First-principles data

| Formula | System | Method | Remark | Elastic constant C44 [GPa] | Elastic constant C55 [GPa] | Elastic constant C66 [GPa] |
|---|---|---|---|---|---|---|
| HfO₂ (polar orthorhombic Pca2₁) doped with Al on 6.25% of the cation sublattice and charge-balanced by vacancies on 1.56% of O sites | (111)-oriented film, ε = 0% (biaxial), one Hf₃₀Al₂O₆₃ special quasirandom structure, monodomain, x1 along the long cell axis, x3 along P referenced to fluorite | DFT-PBEsol | not checked against measurements | 71 | 59 | 103 |
| titanium-doped ZrO₂ in the polar Pca2_1 phase, Ti on 6.25% of cation sites | (111)-oriented film, ε = +1% (biaxial), one Zr₃₀Ti₂O₆₄ special quasirandom structure, monodomain, x1 along the long cell axis, x3 along P referenced to fluorite | DFT-PBEsol | not checked against measurements | 75 | 62 | 105 |